r²SCAN+rVV10 gives Ir grown pseudomorphically on Rh(110) an epitaxial strain vs. relaxed fcc (110) of the film material (tension > 0) of -1.2 %.
ωB97M-V//PBE0-D3(BJ) predicts that gaseous Fe(nacnac)2 (nacnac: N,N'-dimethyl-2,4-pentanediiminato) (remark: a ground state's spin is unsure) has a ΔET–Q (E_triplet − E_quintet) of 28.4 kJ mol⁻¹ and an energy of the broken-symmetry singlet relative to the quintet of 72.7 kJ/mol.
r²SCAN gives an O atom (bonded to 1 In and 2 Ga; 3.80 Å from the defect) at interstitial H (charge -1; as H on metal; nearest metals Zn at 1.8 Å, In at 1.9 Å, Ga at 2.6 Å, Zn at 2.7 Å and Ga at 3.4 Å) in underdense amorphous InGaZnO4 of density 5.53 g/cm³ (remark: such values missed their lab check; a learned potential made the glass; usually not the lowest form at this charge) a ¹⁷O C_Q of 4.75 MHz and an electric field gradient asymmetry parameter of 0.31.
r²SCAN with HSE06 band edges gives H on Si's site in diamond cubic Si (Fd-3m) (remark: this method missed its lab check) a highest stable charge state of 1 e and a lowest stable charge state of -1 e.
ωB97M-V//ωB97X-D3(BJ) predicts that the gas-phase dissociative electron attachment e⁻ + CuI2 → CuI + I⁻ (remark: not checked against measurements; the double hybrid and the other functionals disagree) has a thermochemical threshold Eth(0 K) of -1.44 eV.
LDA predicts that the rutile phase of TiO2 ((111) film coherently strained to RuO2, space group Cm, ideal rutile axes with a ≤ b, single domain, constant strain, T = 0 K) (remark: the same calculation in r2SCAN+rVV10 missed its lab check; its symmetry isn't settled; undoped rutile TiO2 comes out much too soft) has a static relative permittivity εr (lowest principal value) of 76.1, a middle eigenvalue of the static dielectric tensor of 209 and a static dielectric constant κ along the highest-permittivity principal axis of 468.
r²SCAN predicts that an O atom (bonded to 1 In, 1 Ga and 2 Zn; to 2 In and 2 Zn without the defect; 2.74 Å from the defect) at an O vacancy holding one H (charge +1; as H on metal; the missing O was bonded to 1 In and 2 Zn; nearest metals Zn at 2.0 Å, Zn at 2.2 Å, In at 2.5 Å, Zn at 3.0 Å and In at 3.1 Å) in a-In–Ga–Zn–O with cation ratio In:Ga:Zn = 2:1:3 (remark: such values missed their lab check; a learned potential made the glass) has a ¹⁷O C_Q of -2.36 MHz and an electric field gradient asymmetry parameter of 0.36.
harmonic transition-state theory on r²SCAN+rVV10//rev-vdW-DF2 gives CO2(ads) → CO(ads) + O(ads) on Rh(211) at an O precoverage of 15.0 nm⁻² (lateral cell area: 1.07 nm²) (remark: the same calculation in rev-vdW-DF2 missed its lab check on clean surfaces' barriers; the barrier may be too high, as the path starts above the reactants' lowest state; the layer rearranges into a higher form than its reference, and a lower one may exist; the search may have missed a lower arrangement of the layer; the slab's lower magnetic state isn't used) a log10 of the reactive sticking coefficient at 300 °C, neglecting site blocking by the layer of -21.1.